Computed values

At the DFT (PBEsol) level, interstitial N in HfSiO4 (space group I41/amd) (in the lowest form on its migration path) (remark: not checked against measurements) shows a minimum principal component of the elastic dipole tensor, charge state +3, Fermi level at the valence band maximum (positive for expansion) of 2.3 eV, a second-largest principal value of the elastic dipole tensor Pij at q = +3 with the Fermi level at the valence band edge (positive sign for expansion) of 13.0 eV and a maximum eigenvalue of the elastic dipole tensor Pij for q = +3 and EF = E_VBM (positive = expansive) of 18.7 eV.

According to DFT (r2SCAN), the Zr_La-v_La associate in hexagonal lanthanum sesquioxide (minimum-energy configuration at every charge state) (remark: not checked against measurements) has a minimum principal component of the elastic dipole tensor, charge state -2, Fermi level at the valence band maximum (positive for expansion) of -2.3 eV, a second-largest principal value of the elastic dipole tensor Pij at q = -2 with the Fermi level at the valence band edge (positive sign for expansion) of 2.5 eV and a maximum eigenvalue of the elastic dipole tensor Pij for q = -2 and EF = E_VBM (positive = expansive) of 4.8 eV.

According to DFT (r2SCAN), the Be_Ga-P_N associate in wurtzite gallium mononitride (space group P6_3mc) (minimum-energy configuration at every charge state) (remark: not checked against measurements) has a minimum principal component of the elastic dipole tensor, charge state +1, Fermi level at the valence band maximum (positive for expansion) of -2.8 eV, a second-largest principal value of the elastic dipole tensor Pij at q = +1 with the Fermi level at the valence band edge (positive sign for expansion) of 11.4 eV and a maximum eigenvalue of the elastic dipole tensor Pij for q = +1 and EF = E_VBM (positive = expansive) of 18.2 eV.

At the DFT (r2SCAN) level, the Mg_Si-C_i associate in 4H-carborundum (space group P6_3mc) (minimum-energy configuration at every charge state) (remark: not checked against measurements) shows a minimum principal component of the elastic dipole tensor, charge state -2, Fermi level at the valence band maximum (positive for expansion) of 14.8 eV, a second-largest principal value of the elastic dipole tensor Pij at q = -2 with the Fermi level at the valence band edge (positive sign for expansion) of 28.8 eV and a maximum eigenvalue of the elastic dipole tensor Pij for q = -2 and EF = E_VBM (positive = expansive) of 34.4 eV.